Simulation summary

Within r2SCAN meta-GGA, beryllium tetraboride (space group Immm, no. 71) (no spin) is found to have a density of 2.43 g/cm³, a cohesive energy of 5.46 eV/atom and a states at Fermi level of 0.173 per eV per atom. Measurements on BeB4 (tetragonal) find a density of 2.57 g/cm³ (300 K, pycnometric).